DFT results

We ran PBEsol on a single ruthenium adatom on Cu(100) whose surface layer is a quarter Mn (remark: functionals disagree on its spin; the added element's arrangement is assumed) and found that its d(ad–Mn), shortest, most stable site is 2.15 Å, its zad − z_top(clean) at the lowest-energy site is 1.37 Å, its Bader partial charge at the energetically preferred site is -0.25 e and its absolute Hirshfeld spin moment of the adatom at its most stable site is 0.12 μB.